First-principles data

Crystal	System	Method	Remark	Initial-state chemical shift of the O 1s binding energy from its mean in the defect-free film [eV]	Initial-state O 1s core-level binding energy shift relative to the same atom in the defect-free structure [eV]
amorphous In-Ga-O with In:Ga = 1:1	O atom (bonded to 4 In; 3.09 Å from the defect) at an O vacancy holding two H (charge 0; as two H on metals; the missing O was bonded to 2 In and 1 Ga; nearest metals Ga at 1.7 Å, In at 2.2 Å, In at 2.2 Å, In at 3.6 Å and Ga at 3.7 Å)	r²SCAN	not checked against measurements; a learned potential made the glass; with the core hole its sign may differ	0.58	0.15
amorphous Ga-Zn-O with Ga:Zn = 5:1	O atom (bonded to 3 Ga; 3.16 Å from the defect) at an O vacancy holding one H (charge -1; as H on metal; the missing O was bonded to 2 Ga and 2 Zn; nearest metals Zn at 1.6 Å, Ga at 1.8 Å, Ga at 2.1 Å, Zn at 2.2 Å and Ga at 3.2 Å)	r²SCAN	not checked against measurements; a learned potential made the glass; metals trap two of the electrons; without the cell's charged background, about 0.2 eV higher per unit of positive charge; with the core hole its sign may differ	0.31	-0.02
amorphous Ga-Zn-O with Ga:Zn = 1:1	O atom (of a hydroxyl; neighbours Zn at 1.89 Å (which has 4 O), Zn at 1.98 Å (4 O); H at 0.970 Å; 0.97 Å from the defect) at interstitial H (charge -1; as a hydroxyl; nearest metals Zn at 2.4 Å, Zn at 2.4 Å, Zn at 2.6 Å, Zn at 2.7 Å and Zn at 3.2 Å)	r²SCAN	not checked against measurements; a learned potential made the glass; metals trap two of the electrons; includes a lasting rearrangement of the glass; without the cell's charged background, about 0.2 eV higher per unit of positive charge; with the core hole its sign may differ	0.22	0.63
amorphous In-Zn-O with In:Zn = 5:1	O atom (bonded to 2 In and 2 Zn; 2.73 Å from the defect) at an O vacancy (charge +2; the missing O was bonded to 4 In; nearest metals In at 2.3 Å, In at 2.7 Å, In at 2.7 Å, In at 2.9 Å and In at 3.5 Å)	r²SCAN	not checked against measurements; a learned potential made the glass; includes a lasting rearrangement of the glass; without the cell's charged background, about 0.2 eV higher per unit of positive charge; with the core hole its sign may differ	0.13	0.19
amorphous multicomponent oxide with In, Ga and Zn cations in a mole ratio of 2:1:3	O atom (bonded to 2 In, 1 Ga and 1 Zn; 2.99 Å from the defect) at an O vacancy holding one H (charge +1; as H on metal; the missing O was bonded to 1 Ga and 2 Zn; nearest metals Ga at 1.8 Å, Zn at 1.9 Å, Zn at 2.1 Å, Zn at 2.9 Å and Ga at 3.3 Å)	r²SCAN	not checked against measurements; a learned potential made the glass; without the cell's charged background, about 0.2 eV higher per unit of positive charge; with the core hole its sign may differ	0.44	0.03
amorphous multicomponent oxide with In, Ga and Zn cations in a mole ratio of 10:1:1	O atom (bonded to 3 In; to 4 In without the defect; 2.97 Å from the defect) at interstitial H (charge +1; as a hydroxyl; nearest metals In at 2.6 Å, In at 2.6 Å, Zn at 2.7 Å, In at 2.8 Å and In at 3.3 Å)	r²SCAN	not checked against measurements; a learned potential made the glass; without the cell's charged background, about 0.2 eV higher per unit of positive charge; with the core hole its sign may differ	0.19	-0.10
amorphous Ga2O3	O atom (bonded to 3 Ga; 3.26 Å from the defect) at interstitial H (charge -1; as a hydroxyl; nearest metals Ga at 2.4 Å, Ga at 2.5 Å, Ga at 2.8 Å, Ga at 3.0 Å and Ga at 3.0 Å)	r²SCAN	not checked against measurements; a learned potential made the glass; metals trap two of the electrons; includes a lasting rearrangement of the glass; without the cell's charged background, about 0.2 eV higher per unit of positive charge; with the core hole its sign may differ	-0.06	0.01
amorphous multicomponent oxide with In, Ga and Zn cations in a mole ratio of 1:4:1	O atom (bonded to 3 Ga; 2.56 Å from the defect) at an O vacancy holding two H (charge 0; as two H on metals; the missing O was bonded to 2 Ga and 1 Zn; nearest metals Ga at 1.8 Å, Ga at 2.4 Å, Zn at 2.6 Å, Ga at 3.0 Å and Ga at 3.6 Å)	r²SCAN	not checked against measurements; a learned potential made the glass; includes a lasting rearrangement of the glass; with the core hole its sign may differ	0.48	0.60
amorphous multicomponent oxide with In, Ga and Zn cations in a mole ratio of 2:3:1	O atom (bonded to 3 In and 1 Zn; 3.90 Å from the defect) at interstitial H (charge -1; as H on metal; nearest metals In at 1.9 Å, In at 2.0 Å, Ga at 2.7 Å, In at 3.1 Å and Zn at 3.2 Å)	r²SCAN	not checked against measurements; a learned potential made the glass; usually not the lowest form at this charge; includes a lasting rearrangement of the glass; without the cell's charged background, about 0.2 eV higher per unit of positive charge; with the core hole its sign may differ	-0.20	-0.30
amorphous In-Ga-O with In:Ga = 1:5	O atom (bonded to 1 In and 3 Ga; to 1 In and 2 Ga without the defect; 2.38 Å from the defect) at an O vacancy (charge 0; the missing O was bonded to 2 In and 2 Ga; nearest metals Ga at 1.0 Å, Ga at 2.2 Å, In at 2.2 Å, In at 2.8 Å and Ga at 3.2 Å)	r²SCAN	not checked against measurements; a learned potential made the glass; with the core hole its sign may differ	0.53	0.64
amorphous In-Zn-O with In:Zn = 1:5	O atom (bonded to 4 Zn; 2.97 Å from the defect) at an O vacancy (charge 0; the missing O was bonded to 4 Zn; nearest metals Zn at 1.7 Å, Zn at 1.7 Å, Zn at 1.8 Å, Zn at 2.4 Å and Zn at 3.2 Å)	r²SCAN	not checked against measurements; a learned potential made the glass; with the core hole its sign may differ	0.23	0.07
amorphous In-Ga-O with In:Ga = 1:2	O atom (bonded to 1 In and 2 Ga; to 2 In and 2 Ga without the defect; 3.15 Å from the defect) at interstitial H (charge +1; as a hydroxyl; nearest metals Ga at 2.3 Å, Ga at 2.4 Å, In at 2.8 Å, Ga at 3.0 Å and Ga at 3.0 Å)	r²SCAN	not checked against measurements; a learned potential made the glass; without the cell's charged background, about 0.2 eV higher per unit of positive charge; with the core hole its sign may differ	0.27	0.28
amorphous In-Zn-O with In:Zn = 2:1	O atom (bonded to 4 In; 3.29 Å from the defect) at an O vacancy holding two H (charge +2; as one H on metal and a hydroxyl; the missing O was bonded to 2 In and 2 Zn; nearest metals Zn at 2.2 Å, In at 2.2 Å, Zn at 2.3 Å, In at 2.6 Å and In at 2.9 Å)	r²SCAN	not checked against measurements; a learned potential made the glass; includes a lasting rearrangement of the glass; without the cell's charged background, about 0.2 eV higher per unit of positive charge; with the core hole its sign may differ	-0.25	-0.03
amorphous In-Ga-Zn oxide (In:Ga:Zn = 3:1:1)	O atom (bonded to 2 In and 2 Zn; 3.52 Å from the defect) at an O vacancy (charge +2; the missing O was bonded to 2 In and 2 Zn; nearest metals Zn at 2.1 Å, In at 2.2 Å, In at 2.4 Å, Zn at 3.1 Å and In at 3.8 Å)	r²SCAN	not checked against measurements; a learned potential made the glass; without the cell's charged background, about 0.2 eV higher per unit of positive charge; with the core hole its sign may differ	-0.23	-0.13
amorphous multicomponent oxide with In, Ga and Zn cations in a mole ratio of 5:1:6	O atom (bonded to 1 In, 1 Ga and 1 Zn; 2.81 Å from the defect) at an O vacancy holding two H (charge 0; as two H on metals; the missing O was bonded to 4 Zn; nearest metals Zn at 1.9 Å, Zn at 1.9 Å, Zn at 1.9 Å, Zn at 2.2 Å and Ga at 3.5 Å)	r²SCAN	not checked against measurements; a learned potential made the glass; with the core hole its sign may differ	0.54	0.10
amorphous multicomponent oxide with In, Ga and Zn cations in a mole ratio of 5:1:3	O atom (bonded to 3 In and 1 Zn; 2.49 Å from the defect) at an O vacancy holding one H (charge -1; as H on metal; the missing O was bonded to 4 In; nearest metals In at 1.7 Å, In at 1.8 Å, In at 2.2 Å, In at 2.4 Å and Zn at 3.2 Å)	r²SCAN	not checked against measurements; a learned potential made the glass; it may ionize in a larger cell; metals trap two of the electrons, and in HSE06 such forms are almost never as stable as charge +1; without the cell's charged background, about 0.2 eV higher per unit of positive charge; with the core hole its sign may differ	-0.02	-0.08
amorphous In-Ga-Zn oxide (In:Ga:Zn = 1:2:1)	O atom (bonded to 1 In, 2 Ga and 1 Zn; 3.57 Å from the defect) at interstitial H (charge -1; as H on metal; nearest metals Ga at 1.6 Å, Ga at 2.7 Å, Ga at 2.9 Å, Zn at 3.2 Å and Zn at 3.4 Å)	r²SCAN	not checked against measurements; a learned potential made the glass; usually not the lowest form at this charge; without the cell's charged background, about 0.2 eV higher per unit of positive charge; with the core hole its sign may differ	0.08	-0.50
glassy InGaZnO4	O atom (bonded to 2 Ga and 1 Zn; 2.58 Å from the defect) at an O vacancy (charge +2; the missing O was bonded to 1 In, 1 Ga and 2 Zn; nearest metals Zn at 2.2 Å, Zn at 2.4 Å, Ga at 2.5 Å, In at 2.6 Å and Ga at 3.5 Å)	r²SCAN	not checked against measurements; a learned potential made the glass; without the cell's charged background, about 0.2 eV higher per unit of positive charge; with the core hole its sign may differ	0.08	0.09
amorphous multicomponent oxide with In, Ga and Zn cations in a mole ratio of 3:2:1	O atom (bonded to 2 Ga and 1 Zn; 3.29 Å from the defect) at an O vacancy holding one H (charge +1; as H on metal; the missing O was bonded to 2 In, 1 Ga and 1 Zn; nearest metals Ga at 1.8 Å, Zn at 2.1 Å, In at 2.2 Å, In at 2.5 Å and In at 3.4 Å)	r²SCAN	not checked against measurements; a learned potential made the glass; without the cell's charged background, about 0.2 eV higher per unit of positive charge; with the core hole its sign may differ	0.03	0.05
amorphous In2O3	O atom (bonded to 3 In; 3.16 Å from the defect) at interstitial H (charge -1; as H on metal; nearest metals In at 1.9 Å, In at 2.8 Å, In at 2.8 Å, In at 3.1 Å and In at 3.5 Å)	r²SCAN	not checked against measurements; a learned potential made the glass; usually not the lowest form at this charge; without the cell's charged background, about 0.2 eV higher per unit of positive charge; with the core hole its sign may differ	-0.53	-0.07
amorphous multicomponent oxide with In, Ga and Zn cations in a mole ratio of 1:3:6	O atom (bonded to 2 Ga and 1 Zn; 3.37 Å from the defect) at interstitial H (charge -1; as a hydroxyl; nearest metals Zn at 2.5 Å, Ga at 2.5 Å, Zn at 2.5 Å, Ga at 2.7 Å and Zn at 3.0 Å)	r²SCAN	not checked against measurements; a learned potential made the glass; metals trap two of the electrons, and in HSE06 such forms are almost never as stable as charge +1; includes a lasting rearrangement of the glass; without the cell's charged background, about 0.2 eV higher per unit of positive charge; with the core hole its sign may differ	0.07	-0.07
amorphous Ga-Zn-O with Ga:Zn = 1:5	O atom (bonded to 4 Zn; 3.25 Å from the defect) at an O vacancy (charge 0; the missing O was bonded to 4 Zn; nearest metals Zn at 1.6 Å, Zn at 1.7 Å, Zn at 1.7 Å, Zn at 2.0 Å and Zn at 3.1 Å)	r²SCAN	not checked against measurements; a learned potential made the glass; with the core hole its sign may differ	-0.01	0.09
amorphous multicomponent oxide with In, Ga and Zn cations in a mole ratio of 1:1:4	O atom (bonded to 1 Ga and 3 Zn; 2.76 Å from the defect) at an O vacancy (charge +2; the missing O was bonded to 1 Ga and 2 Zn; nearest metals Zn at 2.1 Å, Zn at 2.3 Å, Ga at 2.9 Å, Zn at 3.1 Å and Zn at 3.2 Å)	r²SCAN	not checked against measurements; a learned potential made the glass; without the cell's charged background, about 0.2 eV higher per unit of positive charge; with the core hole its sign may differ	0.38	0.25
amorphous In-Zn-O with In:Zn = 1:3	O atom (bonded to 4 Zn; 3.42 Å from the defect) at an O vacancy holding one H (charge -1; as H on metal; the missing O was bonded to 1 In and 3 Zn; nearest metals In at 1.5 Å, Zn at 1.8 Å, Zn at 1.9 Å, Zn at 2.2 Å and In at 3.3 Å)	r²SCAN	not checked against measurements; a learned potential made the glass; it may ionize in a larger cell; metals trap two of the electrons, and in HSE06 such forms are almost never as stable as charge +1; without the cell's charged background, about 0.2 eV higher per unit of positive charge; with the core hole its sign may differ	-0.22	-0.06
amorphous In-Ga-O with In:Ga = 3:1	O atom (neighbours In at 2.13 Å (which has 5 O), In at 2.17 Å (6 O), In at 2.33 Å (4 O), In at 2.33 Å (6 O); 2.11 Å from the defect) at an O vacancy holding one H (charge -1; as H on metal; the missing O was bonded to 3 In and 1 Ga; nearest metals In at 1.9 Å, In at 2.0 Å, Ga at 2.1 Å, In at 2.7 Å and Ga at 3.7 Å)	r²SCAN	not checked against measurements; a learned potential made the glass; it may ionize in a larger cell; metals trap two of the electrons, and in HSE06 such forms are almost never as stable as charge +1; without the cell's charged background, about 0.2 eV higher per unit of positive charge; with the core hole its sign may differ	0.13	-0.37
amorphous In-Ga-Zn oxide (In:Ga:Zn = 1:1:2)	O atom (bonded to 1 In, 1 Ga and 2 Zn; 2.99 Å from the defect) at an O vacancy holding one H (charge -1; as H on metal; the missing O was bonded to 2 In and 2 Zn; nearest metals Zn at 1.9 Å, In at 2.1 Å, Zn at 2.7 Å, In at 3.0 Å and Ga at 3.2 Å)	r²SCAN	not checked against measurements; a learned potential made the glass; metals trap two of the electrons, and in HSE06 such forms are almost never as stable as charge +1; without the cell's charged background, about 0.2 eV higher per unit of positive charge; with the core hole its sign may differ	0.21	0.03
amorphous Ga-Zn-O with Ga:Zn = 2:1	O atom (bonded to 2 Ga and 1 Zn; 3.26 Å from the defect) at an O vacancy (charge 0; the missing O was bonded to 3 Ga; nearest metals Ga at 1.3 Å, Ga at 1.8 Å, Ga at 2.9 Å, Zn at 3.4 Å and Ga at 3.5 Å)	r²SCAN	not checked against measurements; a learned potential made the glass; includes a lasting rearrangement of the glass; with the core hole its sign may differ	0.28	0.30
amorphous Ga-Zn-O with Ga:Zn = 1:2	O atom (bonded to 2 Ga and 2 Zn; 3.36 Å from the defect) at an O vacancy (charge 0; the missing O was bonded to 2 Ga and 1 Zn; nearest metals Zn at 1.5 Å, Ga at 1.9 Å, Ga at 2.4 Å, Zn at 3.2 Å and Zn at 3.4 Å)	r²SCAN	not checked against measurements; a learned potential made the glass; with the core hole its sign may differ	0.83	0.02
amorphous In-Ga-O with In:Ga = 2:1	O atom (bonded to 3 In and 1 Ga; 2.91 Å from the defect) at an O vacancy holding one H (charge -1; as H on metal; the missing O was bonded to 2 In and 1 Ga; nearest metals Ga at 1.5 Å, In at 2.0 Å, In at 2.6 Å, In at 3.2 Å and Ga at 3.2 Å)	r²SCAN	not checked against measurements; a learned potential made the glass; it may ionize in a larger cell; metals trap two of the electrons, and in HSE06 such forms are almost never as stable as charge +1; without the cell's charged background, about 0.2 eV higher per unit of positive charge; with the core hole its sign may differ	-0.21	0.05